Within PBE, strontium zirconium titanium oxide (Sr2ZrTiO6) (P4/mmm, tetragonal) is found to have a volume of 13.4 Å^3/atom.
intermetallic FeCu2PtNi4 (P4mm, tetragonal) was studied in MACE-MPA-0 (machine-learned potential), where its volume equals 12.0 Å^3/atom.
Within PET-OMat-S (machine-learned potential), intermetallic MnFeCo3Ni3 (Pmmm, orthorhombic) is found to have a volume of 11.1 Å^3/atom.
Within PBE+D3(BJ), GaIn3Se3S (P3m1, trigonal) (-1% biaxial strain in the (0001) plane) is found to have a volume of 26.9 Å^3/atom.